MnRh2Zn (Fm-3m) by r²SCAN => states at the Fermi level 0.60 per eV per atom
ScCrTaO6 (P42nm) by r2SCAN+U => energy above hull 84 meV/atom, density 6.26 g/cm³, formation energy with spin-orbit coupling -2.993 eV/atom
hexagonal Sn6Co6Sc (P6/mmm, hexagonal) by r²SCAN => electrons per atom (filled shells, Sc 3d) 2.1, band centre from the Fermi level (filled shells, Sc 3d) -2.18 eV, electrons per atom (filled shells, Co 3d) 7.9, band centre from the Fermi level (filled shells, Co 3d) -2.18 eV, electrons per atom (filled shells, Sn 5s) 1.4, band centre from the Fermi level (filled shells, Sn 5s) -8.09 eV
orthorhombic GaInF4 (Cmcm, orthorhombic) by r²SCAN => distance to the next valence band 0.00 eV
rhombohedral RhLaCa (R-3m, rhombohedral) by r2SCAN+rVV10 => mean Bader basin volume (Ca) 24.6 Å³, mean Bader basin volume (La) 30.5 Å³, mean Bader basin volume (Rh) 38.8 Å³
tetragonal PtRh2V (P4/mmm, tetragonal) by r²SCAN => interband ε2 (0.5 eV) 80, interband ε2 (0.75 eV) 69, interband ε2 (1 eV) 69, interband ε2 (1.25 eV) 59, interband ε2 (1.5 eV) 61, interband ε2 (2 eV) 46
trigonal TiLaSbO6 (P312, trigonal) by r²SCAN => electrons per atom (filled shells, Sb 5s) 0.7, band centre from the valence band top (filled shells, Sb 5s) -6.98 eV, electrons per atom (filled shells, Sb 5p) 1.0, band centre from the valence band top (filled shells, Sb 5p) -4.01 eV, electrons per atom (filled shells, O 2p) 4.9, band centre from the valence band top (filled shells, O 2p) -1.70 eV
orthorhombic Al4CuRhSr2 (Amm2, orthorhombic) by r²SCAN => field gradient Vzz (Rh) 7.25 ×10²¹ V/m², field gradient's asymmetry (Rh) 0.32, field gradient Vzz (Cu) -2.36 ×10²¹ V/m², field gradient's asymmetry (Cu) 0.85, quadrupole coupling size (Cu) 12.6 MHz, highest NQR line (Cu) 7.01 MHz
rhombohedral Ag6Mg (R-3m, rhombohedral) by r²SCAN => field gradient Vzz (Mg) 0.02 ×10²¹ V/m²
BaInGa2Ge (Imm2) by r²SCAN => electrons per atom (filled shells, Ga 4s) 1.2, band centre from the Fermi level (filled shells, Ga 4s) -6.40 eV, electrons per atom (filled shells, Ga 4p) 2.2, band centre from the Fermi level (filled shells, Ga 4p) -3.50 eV, electrons per atom (filled shells, Ge 4s) 1.4, band centre from the Fermi level (filled shells, Ge 4s) -8.85 eV
monoclinic CuCaO2 (P21/m, monoclinic) by r²SCAN => energy above hull 99 meV/atom, cohesive energy 4.83 eV/atom, density 4.54 g/cm³
tetragonal Cr2ErSi2 (I4/mmm, tetragonal) by r²SCAN => bulk modulus 104 GPa
tetragonal Ni5MnAs (P4/mmm, tetragonal) by r²SCAN => elastic constant (C11) 238 GPa, elastic constant (C12) 141 GPa, elastic constant (C13) 140 GPa, elastic constant (C33) 230 GPa, elastic constant (C44) 101 GPa, elastic constant (C66) 98.1 GPa
orthorhombic BiCu3O8Se2Br (Pmmn, orthorhombic) by r2SCAN+rVV10 => hole mass (along b) 1.6 m_e, hole mass (along a) 1.9 m_e, hole mass (along c) 3.7 m_e
triclinic IrFeSrO5 (P-1, triclinic) by r2SCAN+U => field gradient Vzz (Sr) 9.22 ×10²¹ V/m², field gradient's asymmetry (Sr) 0.45, quadrupole coupling size (Sr) 68.0 MHz, highest NQR line (Sr) 11.1 MHz, field gradient Vzz (Fe) 4.42 ×10²¹ V/m², field gradient's asymmetry (Fe) 0.84
monoclinic Cu5Ba2Si4 (C2/m, monoclinic) by r²SCAN => volume 20 Å³ per atom
monoclinic MoNbSr2O6 (C2/m, monoclinic) by r2SCAN+U => mean Bader basin volume (Sr) 16.1 Å³, mean Bader basin volume (Nb) 8.8 Å³, mean Bader basin volume (Mo) 11.7 Å³, mean Bader basin volume (O) 13.1 Å³
AgUCl6 (C2/m) by r2SCAN+rVV10 => sizes of spin moments (with spin-orbit coupling, U) 1.01 μB
C8H14N2O2 (P-1) by r2SCAN+rVV10 => hole mass (at 20° from [1−11]) 11 m_e, hole mass (at 11° from b) 13 m_e, hole mass (along [10−1]) 20 m_e
monoclinic LaNaI4 (P2/m, monoclinic) by r2SCAN+rVV10 => mean Bader charge (Na) 0.86 e, mean Bader charge (La) 1.88 e, mean Bader charge (I) -0.69 e
orthorhombic CdCaNa2Sb2 (Pmc21, orthorhombic) by r2SCAN+rVV10 => distance to the next valence band 0.01 eV
monoclinic CrCsH4 (C2/m, monoclinic) by r²SCAN => field gradient Vzz (Cs) 4.90 ×10²¹ V/m², field gradient's asymmetry (Cs) 0.58, quadrupole coupling size (Cs) 0.407 MHz, highest NQR line (Cs) 0.084 MHz, field gradient Vzz (Cr) -2.39 ×10²¹ V/m², field gradient's asymmetry (Cr) 0.95
hexagonal In3ScY5 (P-62m, hexagonal) by r²SCAN => mean Bader charge (Y) 1.26 e, mean Bader charge (Sc) 0.81 e, mean Bader charge (In) -2.37 e
triclinic C18H30Ag6N4O18S2 (P-1, triclinic) by r2SCAN+rVV10 => bulk modulus 25 GPa